DFT results

1. InVSbO6 (C2/c): r²SCAN+U and HSE06 clamped-ion dielectric permittivity ε(∞) 4.59, vibrational part of the static dielectric constant 13.4, index of refraction 2.14, double refraction 0.258, sub-bandgap reflectance 0.132, electronic part of the polarisability (αel) 13.5 Å³ per formula unit
2. PbCrO(BO3) (Pnma): HSE06 hybrid DFT clamped-ion dielectric permittivity ε(∞) 4.37, index of refraction 2.09, double refraction 0.152, sub-bandgap reflectance 0.124, electronic part of the polarisability (αel) 10.8 Å³ per formula unit
3. CuAlCr4Se8 (F-43m): r²SCAN and HSE06 clamped-ion dielectric permittivity ε(∞) 9.30, vibrational part of the static dielectric constant 1.93, index of refraction 3.05, double refraction 0.000, sub-bandgap reflectance 0.256, electronic part of the polarisability (αel) 50.6 Å³ per formula unit
4. Na2B2Se7 (C2/c): r2SCAN meta-GGA clamped-ion dielectric permittivity ε(∞) 5.52, vibrational part of the static dielectric constant 6.05, index of refraction 2.35, double refraction 0.640, sub-bandgap reflectance 0.162, electronic part of the polarisability (αel) 37.9 Å³ per formula unit
5. AgBiMo2O8 (I-4): HSE06 hybrid DFT clamped-ion dielectric permittivity ε(∞) 5.05, index of refraction 2.25, double refraction 0.088, sub-bandgap reflectance 0.148, electronic part of the polarisability (αel) 22.0 Å³ per formula unit
6. GaBr2 (Pnna): HSE06 hybrid DFT clamped-ion dielectric permittivity ε(∞) 3.87, index of refraction 1.97, double refraction 0.087, sub-bandgap reflectance 0.106, electronic part of the polarisability (αel) 10.7 Å³ per formula unit
7. YMgInS4 (Imma): HSE06 hybrid DFT clamped-ion dielectric permittivity ε(∞) 5.47, index of refraction 2.34, double refraction 0.049, sub-bandgap reflectance 0.161, electronic part of the polarisability (αel) 23.4 Å³ per formula unit
8. Sr8PtSi2O14 (C2): r2SCAN meta-GGA clamped-ion dielectric permittivity ε(∞) 3.49, vibrational part of the static dielectric constant 12.4, index of refraction 1.87, double refraction 0.042, sub-bandgap reflectance 0.092, electronic part of the polarisability (αel) 39.5 Å³ per formula unit